amorphous AlF3 (a-AlF3), reaction Al(NH3)* + 3 F* → Al vacancy + AlF3(NH3)(g) at a top Al atom (originally bonded to 5 F), 1.39 nm² slab cell / RPBE//r2SCAN+rVV10 (remark: not checked against measurements; a state may be metastable; one site of one small amorphous model) / etch product desorption energy: 2.00 eV
m-ZrO2(-111) fluorinated to 18.0 F per nm², reaction Zr(tfac)* + 3 F* → Zr vacancy + ZrF3(tfac)(g) (tfac = trifluoroacetylacetonate) at a top Zr atom (originally bonded to 6 F; already out on the surface, 6.4 Å from its lattice site), on a reconstructed surface, cell area 1.33 nm² / rev-vdW-DF2//r2SCAN+rVV10 (remark: not checked against measurements; the surface has many rebuilt forms, and lower ones may exist; the surface is metastable, as it has a lower form) / etch product desorption energy: 2.71 eV
HfF4(100) with one added HfF4 unit, reaction HfI2* + 2 F* → HfF2I2(g) at the added Hf atom (originally bonded to 6 F), 1.52 nm² cell / rev-vdW-DF2//r2SCAN+rVV10 (remark: not checked against measurements) / etch product desorption energy: 1.33 eV